Simulation summary

- transition state of the gas-phase protolysis Mo((CH3)3CN)2(N(CH3)2)2 + CH3CH(CH3)OH → Mo(CH3CH(CH3)O)((CH3)3CN)2(N(CH3)2) + HN(CH3)2, on the S = 0 spin surface: ωB97X-D3(BJ) incipient H–N bond distance 1.42 Å, Mayer's bond order for the nascent hydrogen-nitrogen bond 0.27
- the transition state of the gas-phase addition MoO2(acac)2 + NH3 → Mo(NH2O)(acac)2(OH), singlet path, step 1 of 2; acac: acetylacetonate: ωB97X-D3(BJ) d(H–N) for the bond broken by the reaction 1.03 Å, Mayer bond order (MBO) of the H–N bond cleaved during the reaction 0.94, d(H–O) for the bond formed by the reaction 2.13 Å, Mayer bond order for the hydrogen–oxygen bond established in the course of the reaction 0.00, d(N–O) for the bond formed by the reaction 3.69 Å, Mayer bond order for the nitrogen–oxygen bond established in the course of the reaction 0.00
- gas-phase reactant complex of V(N(CH₃)₂)4 + CH₃OH -> V(N(CH₃)₂)3(CH₃O) + HN(CH₃)₂ (protolysis), 2S+1 = 2: ωB97X-D3(BJ) d(H–N) for the bond formed by the reaction 1.90 Å, Mayer bond order for the hydrogen–nitrogen bond established in the course of the reaction 0.06